{"compound": "LaCu₂Ga", "space_group": "R-3m, no. 166", "method": "DFT-r2SCAN", "density [g/cm³]": 7.158, "mean distance to the nearest neighbour [Å]": 2.612, "lattice constant a [Å]": 4.239, "lattice constant c [Å]": 15.01, "shortest distance from Cu to another atom [Å]": 2.492}
{"compound": "In8Se3", "space_group": "R-3m", "method": "r2SCAN+rVV10", "density [g/cm³]": 6.680, "mean distance to the nearest neighbour [Å]": 2.957, "lattice constant a [Å]": 3.999, "lattice constant c [Å]": 62.21, "mean distance from the In site to its first shell of neighbours [Å]": 2.986}
{"compound": "CuMoSe₄", "space_group": "P-1, no. 2", "system": "P-1-ordered, unlike-pair fraction 67%", "method": "DFT-PBEsol", "density [g/cm³]": 6.861, "mean distance to the nearest neighbour [Å]": 2.428, "lattice constant a [Å]": 8.110, "lattice constant b [Å]": 8.204, "lattice constant c [Å]": 8.619}
{"compound": "Ba₂ZnAl", "space_group": "Imm2, no. 44", "method": "DFT-r2SCAN", "density [g/cm³]": 4.665, "mean distance to the nearest neighbour [Å]": 3.045}